Relaxed structures from a DFT study of a neutral In atom on Si's site in clean Si(001)-2×1, strained by +1.5% in its plane

They can include metastable forms and reference structures, such as a clean host or a free molecule. Learned potentials proposed many of the starting structures, and made any amorphous part.

A slab (H32InSi223, net moment 3 μB), relaxed in r2SCAN+rVV10 with the first 64 atoms held:
256
Lattice="15.6054 0 0 0 15.6054 0 0 0 30" pbc="T T F"
H 1.144 1.951 6
H 2.758 1.951 6
H 5.045 1.951 6
H 6.659 1.951 6
H 8.946 1.951 6
H 10.56 1.951 6
H 12.848 1.951 6
H 14.462 1.951 6
H 1.144 5.852 6
H 2.758 5.852 6
H 5.045 5.852 6
H 6.659 5.852 6
H 8.946 5.852 6
H 10.56 5.852 6
H 12.848 5.852 6
H 14.462 5.852 6
H 1.144 9.753 6
H 2.758 9.753 6
H 5.045 9.753 6
H 6.659 9.753 6
H 8.946 9.753 6
H 10.56 9.753 6
H 12.848 9.753 6
H 14.462 9.753 6
H 1.144 13.655 6
H 2.758 13.655 6
H 5.045 13.655 6
H 6.659 13.655 6
H 8.946 13.655 6
H 10.56 13.655 6
H 12.848 13.655 6
H 14.462 13.655 6
Si 0 1.951 6.955
Si 3.901 1.951 6.955
Si 7.803 1.951 6.955
Si 11.704 1.951 6.955
Si 0 5.852 6.955
Si 3.901 5.852 6.955
Si 7.803 5.852 6.955
Si 11.704 5.852 6.955
Si 0 9.753 6.955
Si 3.901 9.753 6.955
Si 7.803 9.753 6.955
Si 11.704 9.753 6.955
Si 0 13.655 6.955
Si 3.901 13.655 6.955
Si 7.803 13.655 6.955
Si 11.704 13.655 6.955
Si 0 0 8.3
Si 3.901 0 8.3
Si 7.803 0 8.3
Si 11.704 0 8.3
Si 0 3.901 8.3
Si 3.901 3.901 8.3
Si 7.803 3.901 8.3
Si 11.704 3.901 8.3
Si 0 7.803 8.3
Si 3.901 7.803 8.3
Si 7.803 7.803 8.3
Si 11.704 7.803 8.3
Si 0 11.704 8.3
Si 3.901 11.704 8.3
Si 7.803 11.704 8.3
Si 11.704 11.704 8.3
Si 1.95 0 9.637
Si 5.853 0 9.647
Si 9.753 0 9.639
Si 13.653 0 9.647
Si 1.951 3.902 9.638
Si 5.853 3.902 9.647
Si 9.754 3.902 9.639
Si 13.654 3.902 9.647
Si 1.951 7.803 9.637
Si 5.853 7.803 9.646
Si 9.753 7.803 9.638
Si 13.654 7.803 9.646
Si 1.951 11.704 9.638
Si 5.853 11.704 9.647
Si 9.754 11.704 9.639
Si 13.654 11.704 9.647
Si 1.95 1.95 10.977
Si 5.855 1.951 10.994
Si 9.753 1.951 10.979
Si 13.652 1.951 10.994
Si 1.951 5.853 10.977
Si 5.854 5.853 10.992
Si 9.753 5.853 10.979
Si 13.653 5.853 10.992
Si 1.951 9.752 10.977
Si 5.854 9.753 10.992
Si 9.753 9.753 10.979
Si 13.653 9.753 10.992
Si 1.95 13.655 10.977
Si 5.855 13.654 10.994
Si 9.753 13.654 10.979
Si 13.652 13.654 10.994
Si 0.007 1.95 12.327
Si 3.894 1.95 12.326
Si 7.814 1.953 12.333
Si 11.693 1.953 12.333
Si 0.008 5.854 12.325
Si 3.894 5.854 12.326
Si 7.812 5.853 12.331
Si 11.694 5.855 12.331
Si 0.008 9.751 12.325
Si 3.894 9.752 12.326
Si 7.813 9.752 12.331
Si 11.694 9.751 12.331
Si 0.007 13.654 12.327
Si 3.894 13.656 12.325
Si 7.814 13.652 12.333
Si 11.693 13.652 12.333
Si 0.014 0 13.671
Si 3.894 0 13.67
Si 7.821 0 13.674
Si 11.693 0 13.675
Si 0.008 3.903 13.666
Si 3.887 3.902 13.666
Si 7.815 3.905 13.678
Si 11.684 3.907 13.677
Si 0.012 7.802 13.672
Si 3.895 7.803 13.673
Si 7.82 7.802 13.677
Si 11.693 7.803 13.679
Si 0.008 11.701 13.666
Si 3.887 11.704 13.666
Si 7.815 11.699 13.678
Si 11.684 11.7 13.677
Si 1.955 0 15.038
Si 5.858 0 14.988
Si 9.758 0 15.049
Si 13.658 0 14.99
Si 1.947 3.902 15.031
Si 5.846 3.904 14.986
Si 13.651 3.908 14.984
Si 1.953 7.803 15.037
Si 5.858 7.803 14.992
Si 13.658 7.803 14.995
Si 1.947 11.703 15.031
Si 5.846 11.702 14.986
Si 13.652 11.697 14.984
Si 9.749 3.916 15.059
Si 9.756 7.803 15.054
Si 9.749 11.69 15.059
Si 5.854 1.953 16.316
Si 13.658 1.959 16.312
Si 5.855 5.851 16.323
Si 13.647 5.851 16.327
Si 5.855 9.755 16.322
Si 13.648 9.754 16.327
Si 13.659 13.646 16.313
Si 5.854 13.652 16.317
Si 1.954 1.955 16.387
Si 9.755 1.956 16.4
Si 1.95 5.85 16.387
Si 9.751 5.866 16.428
Si 9.751 9.739 16.428
Si 1.949 9.756 16.387
Si 9.755 13.649 16.4
Si 1.954 13.65 16.387
Si 3.942 1.954 17.694
Si 7.761 1.957 17.702
Si 11.753 1.964 17.697
Si 15.57 1.956 17.691
Si 3.937 5.854 17.694
Si 7.75 5.87 17.727
Si 11.749 5.875 17.731
Si 15.567 5.851 17.695
Si 7.75 9.736 17.727
Si 11.749 9.73 17.731
Si 3.937 9.751 17.694
Si 15.567 9.755 17.695
Si 7.761 13.649 17.703
Si 11.753 13.641 17.697
Si 3.942 13.651 17.694
Si 15.57 13.65 17.692
Si 3.937 0 19.029
Si 7.733 0 19.037
Si 11.771 0 19.015
Si 15.54 0 19.023
Si 3.981 3.907 19.036
Si 15.576 3.902 19.041
Si 3.894 7.803 19.038
Si 15.549 7.803 19.031
Si 3.981 11.698 19.037
Si 15.577 11.703 19.042
Si 7.756 3.908 19.053
Si 11.787 3.914 19.053
Si 7.609 7.803 19.083
Si 11.808 7.802 19.106
Si 7.757 11.697 19.053
Si 11.787 11.691 19.053
Si 9.765 0 20.218
Si 1.927 0 20.253
Si 9.775 3.819 20.256
Si 1.984 3.901 20.261
Si 1.91 7.803 20.261
Si 1.985 11.704 20.261
Si 9.776 11.785 20.256
Si 5.822 -0.001 20.486
Si 13.649 0 20.482
Si 5.87 3.903 20.511
Si 13.69 3.899 20.507
Si 5.738 7.802 20.509
Si 13.694 7.802 20.501
Si 5.87 11.702 20.512
Si 13.69 11.707 20.507
In 9.684 7.803 20.581
Si 9.754 1.886 21.533
Si 9.754 13.718 21.533
Si 1.956 1.948 21.57
Si 1.947 5.852 21.573
Si 1.948 9.753 21.574
Si 1.957 13.658 21.57
Si 5.843 1.943 21.877
Si 13.68 1.94 21.879
Si 9.724 5.441 21.904
Si 5.811 5.857 21.901
Si 13.694 5.854 21.887
Si 5.811 9.748 21.901
Si 13.695 9.751 21.887
Si 9.724 10.165 21.907
Si 5.844 13.661 21.877
Si 13.68 13.665 21.879
Si 7.934 1.857 23.031
Si 7.935 13.746 23.031
Si 0.132 1.841 23.111
Si 11.599 1.999 23.056
Si 3.784 2.05 23.108
Si 3.758 5.746 23.124
Si 0.135 5.953 23.124
Si 0.135 9.652 23.124
Si 3.759 9.86 23.125
Si 3.785 13.557 23.109
Si 11.599 13.605 23.057
Si 0.133 13.763 23.111
Si 11.688 5.795 23.187
Si 11.69 9.809 23.189
Si 7.794 6.011 23.25
Si 7.794 9.592 23.251
Si 10.637 7.803 23.719
Si 2.904 0.001 23.839
Si 10.66 0 23.794
Si 1.004 3.895 23.844
Si 8.641 3.958 23.827
Si 8.64 11.645 23.828
Si 1.004 11.71 23.845
Si 2.89 7.803 23.855
Si 10.949 3.884 24.341
Si 10.949 11.72 24.342
Si 0.679 -0.001 24.533
Si 8.446 -0.001 24.483
Si 3.226 3.891 24.53
Si 0.668 7.802 24.543
Si 3.226 11.716 24.53
Si 8.47 7.801 24.653

A slab (H32InSi223, net moment 1 μB), relaxed in r2SCAN+rVV10 with the first 64 atoms held:
256
Lattice="15.6054 0 0 0 15.6054 0 0 0 30" pbc="T T F"
H 1.144 1.951 6
H 2.758 1.951 6
H 5.045 1.951 6
H 6.659 1.951 6
H 8.946 1.951 6
H 10.56 1.951 6
H 12.848 1.951 6
H 14.462 1.951 6
H 1.144 5.852 6
H 2.758 5.852 6
H 5.045 5.852 6
H 6.659 5.852 6
H 8.946 5.852 6
H 10.56 5.852 6
H 12.848 5.852 6
H 14.462 5.852 6
H 1.144 9.753 6
H 2.758 9.753 6
H 5.045 9.753 6
H 6.659 9.753 6
H 8.946 9.753 6
H 10.56 9.753 6
H 12.848 9.753 6
H 14.462 9.753 6
H 1.144 13.655 6
H 2.758 13.655 6
H 5.045 13.655 6
H 6.659 13.655 6
H 8.946 13.655 6
H 10.56 13.655 6
H 12.848 13.655 6
H 14.462 13.655 6
Si 0 1.951 6.955
Si 3.901 1.951 6.955
Si 7.803 1.951 6.955
Si 11.704 1.951 6.955
Si 0 5.852 6.955
Si 3.901 5.852 6.955
Si 7.803 5.852 6.955
Si 11.704 5.852 6.955
Si 0 9.753 6.955
Si 3.901 9.753 6.955
Si 7.803 9.753 6.955
Si 11.704 9.753 6.955
Si 0 13.655 6.955
Si 3.901 13.655 6.955
Si 7.803 13.655 6.955
Si 11.704 13.655 6.955
Si 0 0 8.3
Si 3.901 0 8.3
Si 7.803 0 8.3
Si 11.704 0 8.3
Si 0 3.901 8.3
Si 3.901 3.901 8.3
Si 7.803 3.901 8.3
Si 11.704 3.901 8.3
Si 0 7.803 8.3
Si 3.901 7.803 8.3
Si 7.803 7.803 8.3
Si 11.704 7.803 8.3
Si 0 11.704 8.3
Si 3.901 11.704 8.3
Si 7.803 11.704 8.3
Si 11.704 11.704 8.3
Si 5.853 0 9.648
Si 9.753 0 9.64
Si 1.95 3.901 9.639
Si 5.852 3.901 9.648
Si 9.753 3.901 9.641
Si 13.656 3.9 9.646
Si 1.95 7.803 9.639
Si 5.852 7.802 9.648
Si 9.754 7.802 9.641
Si 13.656 7.803 9.646
Si 1.948 11.709 9.635
Si 5.853 11.704 9.648
Si 9.752 11.704 9.64
Si 13.657 11.708 9.642
Si 1.949 15.602 9.636
Si 13.657 15.601 9.642
Si 1.946 1.945 10.974
Si 5.853 1.95 10.996
Si 9.752 1.95 10.982
Si 13.661 1.943 10.984
Si 1.951 5.851 10.981
Si 5.853 5.851 10.996
Si 9.753 5.851 10.982
Si 13.655 5.851 10.993
Si 1.944 9.761 10.97
Si 5.853 9.754 10.994
Si 9.752 9.755 10.981
Si 13.661 9.761 10.983
Si 1.95 13.655 10.982
Si 5.852 13.655 10.996
Si 9.751 13.655 10.982
Si 13.653 13.655 10.995
Si 0.008 1.946 12.33
Si 3.885 1.941 12.32
Si 11.707 1.939 12.316
Si 7.811 1.955 12.339
Si 0.008 5.85 12.333
Si 3.893 5.852 12.332
Si 7.811 5.852 12.335
Si 11.698 5.851 12.33
Si 7.811 9.748 12.337
Si 0.008 9.754 12.328
Si 3.882 9.766 12.315
Si 11.707 9.765 12.314
Si 0.007 13.654 12.333
Si 3.893 13.655 12.334
Si 7.81 13.655 12.337
Si 11.693 13.654 12.334
Si 11.701 7.822 13.65
Si 3.885 0 13.678
Si 7.809 0.002 13.682
Si 11.685 0 13.677
Si 0.015 3.895 13.676
Si 3.885 3.886 13.661
Si 7.821 3.907 13.687
Si 11.708 3.882 13.655
Si 0.009 7.804 13.674
Si 3.874 7.822 13.652
Si 7.813 7.798 13.685
Si 0.013 11.703 13.676
Si 3.892 11.704 13.677
Si 7.816 11.701 13.679
Si 11.693 11.703 13.677
Si 0.006 15.603 13.679
Si 5.845 0.005 15.003
Si 1.954 3.897 15.045
Si 5.838 3.899 14.982
Si 9.788 3.894 15.027
Si 13.659 3.897 14.994
Si 1.948 7.798 15.043
Si 5.822 7.814 14.97
Si 9.781 7.808 15.022
Si 13.649 7.801 14.989
Si 1.952 11.701 15.047
Si 5.855 11.702 15
Si 13.657 11.703 14.995
Si 1.945 15.602 15.049
Si 13.645 15.603 14.997
Si 9.746 0.004 15.055
Si 9.755 11.699 15.052
Si 13.647 1.948 16.332
Si 5.85 1.959 16.337
Si 5.726 5.865 16.257
Si 9.885 5.855 16.327
Si 13.683 5.852 16.328
Si 5.85 9.75 16.332
Si 13.653 9.75 16.325
Si 5.85 13.655 16.332
Si 13.649 13.653 16.331
Si 1.948 1.947 16.404
Si 9.743 1.957 16.412
Si 1.932 5.847 16.405
Si 1.95 9.747 16.399
Si 9.749 9.745 16.406
Si 1.948 13.65 16.405
Si 9.747 13.652 16.408
Si 3.937 1.947 17.714
Si 7.755 1.914 17.734
Si 11.733 1.947 17.717
Si 15.561 1.944 17.708
Si 3.904 5.844 17.7
In 7.784 5.848 17.742
Si 11.786 5.848 17.694
Si 15.571 5.847 17.707
Si 3.938 9.747 17.71
Si 15.565 9.741 17.703
Si 7.76 9.79 17.727
Si 11.74 9.751 17.707
Si 3.939 13.648 17.714
Si 15.561 13.648 17.712
Si 7.759 13.654 17.722
Si 11.737 13.651 17.715
Si 15.523 3.894 19.049
Si 3.978 7.793 19.046
Si 11.783 7.802 19.048
Si 15.524 11.688 19.045
Si 3.934 3.896 19.06
Si 11.727 3.905 19.055
Si 15.574 7.794 19.056
Si 3.928 11.695 19.057
Si 7.714 11.724 19.062
Si 11.733 11.698 19.058
Si 3.975 15.6 19.055
Si 7.755 15.584 19.065
Si 11.767 15.6 19.061
Si 15.569 15.601 19.055
Si 7.7 3.759 19.17
Si 7.759 7.961 19.179
Si 9.766 0.017 20.293
Si 1.916 3.893 20.276
Si 9.727 3.892 20.311
Si 1.984 7.8 20.277
Si 9.803 7.848 20.308
Si 1.913 11.695 20.275
Si 9.718 11.721 20.286
Si 1.977 15.602 20.279
Si 13.622 3.895 20.507
Si 13.681 7.787 20.512
Si 5.81 11.692 20.528
Si 13.627 11.678 20.508
Si 5.863 15.6 20.532
Si 13.674 15.598 20.511
Si 5.795 3.856 20.566
Si 5.847 7.818 20.551
Si 1.948 1.945 21.599
Si 9.756 1.953 21.629
Si 1.945 5.846 21.587
Si 9.742 5.875 21.593
Si 1.945 9.749 21.596
Si 9.776 9.814 21.649
Si 1.936 13.648 21.586
Si 9.727 13.677 21.6
Si 13.674 1.944 21.899
Si 5.837 5.841 21.917
Si 13.651 5.837 21.907
Si 5.788 9.748 21.938
Si 13.667 9.73 21.911
Si 5.805 13.641 21.916
Si 13.678 13.633 21.88
Si 5.806 1.925 21.956
Si 11.624 1.878 23.132
Si 0.119 2.047 23.133
Si 7.905 2.033 23.125
Si 0.113 5.738 23.125
Si 7.905 5.731 23.136
Si 3.766 5.934 23.134
Si 11.579 5.926 23.123
Si 0.12 9.844 23.133
Si 7.875 9.757 23.118
Si 0.112 13.537 23.125
Si 7.873 13.558 23.121
Si 11.61 13.626 23.069
Si 3.742 13.738 23.144
Si 3.751 1.811 23.174
Si 3.746 9.645 23.174
Si 11.64 9.571 23.19
Si 2.884 3.88 23.87
Si 10.673 3.894 23.853
Si 0.987 7.787 23.864
Si 8.807 7.75 23.876
Si 10.773 11.592 23.873
Si 2.859 11.691 23.886
Si 0.971 15.591 23.868
Si 8.6 15.583 24.013
Si 10.896 15.542 24.234
Si 8.5 11.65 24.385
Si 0.657 3.896 24.547
Si 8.455 3.88 24.536
Si 11.042 7.74 24.585
Si 3.207 7.775 24.559
Si 0.631 11.696 24.557
Si 3.185 15.572 24.576

A slab (H32InSi223, net moment 1 μB), relaxed in r2SCAN+rVV10 with the first 64 atoms held:
256
Lattice="15.6054 0 0 0 15.6054 0 0 0 30" pbc="T T F"
H 1.144 1.951 6
H 2.758 1.951 6
H 5.045 1.951 6
H 6.659 1.951 6
H 8.946 1.951 6
H 10.56 1.951 6
H 12.848 1.951 6
H 14.462 1.951 6
H 1.144 5.852 6
H 2.758 5.852 6
H 5.045 5.852 6
H 6.659 5.852 6
H 8.946 5.852 6
H 10.56 5.852 6
H 12.848 5.852 6
H 14.462 5.852 6
H 1.144 9.753 6
H 2.758 9.753 6
H 5.045 9.753 6
H 6.659 9.753 6
H 8.946 9.753 6
H 10.56 9.753 6
H 12.848 9.753 6
H 14.462 9.753 6
H 1.144 13.655 6
H 2.758 13.655 6
H 5.045 13.655 6
H 6.659 13.655 6
H 8.946 13.655 6
H 10.56 13.655 6
H 12.848 13.655 6
H 14.462 13.655 6
Si 0 1.951 6.955
Si 3.901 1.951 6.955
Si 7.803 1.951 6.955
Si 11.704 1.951 6.955
Si 0 5.852 6.955
Si 3.901 5.852 6.955
Si 7.803 5.852 6.955
Si 11.704 5.852 6.955
Si 0 9.753 6.955
Si 3.901 9.753 6.955
Si 7.803 9.753 6.955
Si 11.704 9.753 6.955
Si 0 13.655 6.955
Si 3.901 13.655 6.955
Si 7.803 13.655 6.955
Si 11.704 13.655 6.955
Si 0 0 8.3
Si 3.901 0 8.3
Si 7.803 0 8.3
Si 11.704 0 8.3
Si 0 3.901 8.3
Si 3.901 3.901 8.3
Si 7.803 3.901 8.3
Si 11.704 3.901 8.3
Si 0 7.803 8.3
Si 3.901 7.803 8.3
Si 7.803 7.803 8.3
Si 11.704 7.803 8.3
Si 0 11.704 8.3
Si 3.901 11.704 8.3
Si 7.803 11.704 8.3
Si 11.704 11.704 8.3
Si 5.853 0 9.647
Si 9.752 0 9.64
Si 1.95 3.901 9.639
Si 5.852 3.902 9.648
Si 9.754 3.902 9.641
Si 13.656 3.901 9.646
Si 1.95 7.803 9.639
Si 5.852 7.803 9.648
Si 9.753 7.803 9.641
Si 13.655 7.804 9.646
Si 1.949 11.707 9.637
Si 5.853 11.704 9.648
Si 9.753 11.704 9.64
Si 13.657 11.709 9.642
Si 1.948 15.6 9.635
Si 13.657 15.601 9.642
Si 1.944 1.943 10.97
Si 5.853 1.95 10.994
Si 9.753 1.95 10.981
Si 13.661 1.944 10.983
Si 1.951 5.853 10.981
Si 5.853 5.852 10.995
Si 9.753 5.853 10.982
Si 13.655 5.853 10.993
Si 1.946 9.759 10.974
Si 5.853 9.754 10.996
Si 9.752 9.754 10.982
Si 13.661 9.762 10.984
Si 1.95 13.654 10.982
Si 5.852 13.655 10.996
Si 9.751 13.655 10.983
Si 13.653 13.655 10.995
Si 0.008 1.949 12.328
Si 3.882 1.938 12.314
Si 11.708 1.939 12.314
Si 7.811 1.956 12.337
Si 0.008 5.854 12.333
Si 3.893 5.853 12.332
Si 7.811 5.852 12.335
Si 11.698 5.854 12.33
Si 7.811 9.748 12.339
Si 0.007 9.757 12.33
Si 3.886 9.763 12.321
Si 11.707 9.766 12.316
Si 0.006 13.654 12.333
Si 3.894 13.655 12.334
Si 7.81 13.654 12.337
Si 11.693 13.655 12.335
Si 11.701 3.883 13.65
Si 0.014 0 13.676
Si 3.892 0 13.677
Si 7.817 0.002 13.679
Si 11.693 0.001 13.677
Si 0.01 3.9 13.674
Si 3.874 3.882 13.651
Si 7.813 3.906 13.685
Si 0.014 7.807 13.676
Si 3.885 7.818 13.661
Si 7.821 7.797 13.687
Si 11.708 7.824 13.655
Si 0.006 11.705 13.679
Si 3.886 11.704 13.678
Si 7.809 11.702 13.682
Si 11.685 11.705 13.678
Si 1.953 0.003 15.047
Si 5.855 0.002 15
Si 13.657 0.001 14.995
Si 1.949 3.906 15.043
Si 5.822 3.889 14.97
Si 9.781 3.897 15.022
Si 13.651 3.903 14.988
Si 1.955 7.807 15.044
Si 5.839 7.804 14.983
Si 9.788 7.81 15.027
Si 13.658 7.806 14.995
Si 1.945 11.707 15.049
Si 5.845 11.698 15.003
Si 13.645 11.705 14.997
Si 9.755 0.005 15.053
Si 9.746 11.7 15.056
Si 5.85 1.954 16.331
Si 13.654 1.955 16.324
Si 5.728 5.837 16.258
Si 9.885 5.849 16.327
Si 13.682 5.851 16.329
Si 5.851 9.744 16.338
Si 13.646 9.756 16.333
Si 5.851 13.654 16.332
Si 13.65 13.656 16.331
Si 1.951 1.957 16.399
Si 9.749 1.96 16.405
Si 1.934 5.858 16.404
Si 9.743 9.746 16.413
Si 1.949 9.756 16.403
Si 1.949 13.659 16.405
Si 9.747 13.657 16.407
Si 7.76 1.913 17.726
Si 3.938 1.956 17.71
Si 11.742 1.953 17.705
Si 15.565 1.963 17.703
Si 3.905 5.861 17.7
In 7.786 5.858 17.744
Si 11.785 5.855 17.695
Si 15.572 5.86 17.706
Si 3.937 9.755 17.714
Si 7.755 9.788 17.735
Si 11.732 9.756 17.718
Si 15.561 9.759 17.707
Si 3.939 13.659 17.714
Si 7.758 13.654 17.723
Si 11.737 13.657 17.715
Si 15.562 13.661 17.712
Si 15.525 0.016 19.045
Si 3.976 3.912 19.045
Si 3.928 0.008 19.056
Si 11.735 0.007 19.055
Si 11.781 3.9 19.05
Si 15.574 3.911 19.053
Si 3.935 7.808 19.062
Si 11.724 7.798 19.056
Si 15.524 7.81 19.05
Si 3.975 11.708 19.055
Si 7.755 11.724 19.065
Si 11.766 11.709 19.063
Si 15.569 11.708 19.055
Si 7.715 15.586 19.061
Si 7.757 3.741 19.18
Si 7.701 7.944 19.176
Si 1.914 0.009 20.277
Si 1.983 3.905 20.276
Si 9.799 3.859 20.312
Si 1.917 7.813 20.277
Si 9.728 7.817 20.317
Si 1.977 11.707 20.279
Si 9.764 11.687 20.296
Si 9.723 15.588 20.282
Si 5.811 0.01 20.527
Si 13.628 0.024 20.506
Si 13.682 3.919 20.51
Si 13.621 7.81 20.507
Si 5.862 11.707 20.532
Si 13.674 11.71 20.51
Si 5.844 3.889 20.55
Si 5.795 7.85 20.571
Si 1.944 1.957 21.595
Si 9.742 5.832 21.598
Si 1.944 5.859 21.587
Si 1.949 9.76 21.601
Si 9.756 9.754 21.638
Si 9.731 13.639 21.596
Si 1.936 13.662 21.586
Si 9.773 1.884 21.652
Si 5.777 1.958 21.932
Si 13.672 1.976 21.907
Si 5.834 5.864 21.919
Si 13.652 5.868 21.907
Si 13.672 9.759 21.901
Si 5.802 13.665 21.913
Si 13.679 13.674 21.878
Si 5.808 9.78 21.963
Si 0.121 1.859 23.134
Si 7.861 1.971 23.109
Si 3.763 5.771 23.135
Si 11.581 5.78 23.125
Si 0.113 5.965 23.125
Si 7.902 5.98 23.141
Si 0.119 9.656 23.134
Si 7.91 9.677 23.132
Si 11.623 9.826 23.135
Si 3.741 13.569 23.144
Si 7.875 13.722 23.108
Si 11.612 13.676 23.067
Si 0.112 13.768 23.124
Si 3.741 2.062 23.175
Si 11.644 2.14 23.184
Si 3.751 9.895 23.177
Si 2.859 0.012 23.884
Si 10.815 0.11 23.884
Si 0.987 3.916 23.865
Si 8.814 3.966 23.872
Si 2.883 7.826 23.871
Si 10.673 7.812 23.856
Si 0.971 11.716 23.87
Si 8.589 11.719 24.072
Si 10.892 11.766 24.238
Si 8.527 0.054 24.295
Si 0.656 7.807 24.548
Si 8.458 7.828 24.536
Si 0.631 0.005 24.555
Si 3.206 3.931 24.563
Si 11.047 3.965 24.582
Si 3.184 11.738 24.581
